Computed values

transition-state theory with Eckart tunneling on r²SCAN-D4//ωB97X-D3(BJ) run on the gas-phase silylation Ti(N(CH3)2)4 + Si2H6 → Ti(N(CH3)2)3(SiH3) + SiH3N(CH3)2 (remark: not checked against measurements; part of the path wasn't followed, so the barrier may be higher) finished: common logarithm of the high-pressure limiting rate coefficient in cm³ molecule⁻¹ s⁻¹ at 100 °C = -29.6, common logarithm of the high-pressure limiting rate coefficient in cm³ molecule⁻¹ s⁻¹ at 200 °C = -26.9, common logarithm of the high-pressure limiting rate coefficient in cm³ molecule⁻¹ s⁻¹ at 300 °C = -25.0, common logarithm of the high-pressure limiting rate coefficient in cm³ molecule⁻¹ s⁻¹ at 400 °C = -23.6
PBEsol (partly with r²SCAN force constants) + T-matrix and Boltzmann transport run on zinc-blende BP (F4̄3m, cubic), As_{B} defect, neutral, 1e20 defects/cm³, 300 K, relaxation-time approximation (remark: the same calculation in r2SCAN missed its lab check; rough, as its electronic state depends on the k-points) finished: frequency at which the cumulative κL reaches 50% of its total = 4.8 THz, MFP below which phonons contribute 50% of the lattice thermal conductivity = 120 nm